Simulation summary

r²SCAN+rVV10 gives tetragonal NaCaAs(103) surface (P4/nmm, No. 129) (remark: perhaps lowered by a distortion) a surface formation energy of 0.47 J/m2.

HSE06 predicts that rhombohedral Y7Sc24NbO48 (R-3, No. 148) has a calculated Eg of 1.63 eV.

r2SCAN gives monoclinic CuCd8In15Br32(100) surface (Cm, No. 8) a surface formation energy of 0.10 J/m2.

RPBE predicts that trigonal Ta2N(11-21) surface (P-31m, No. 162) has a DFT-RPBE adsorption energy E_ads of N of -2.40 eV.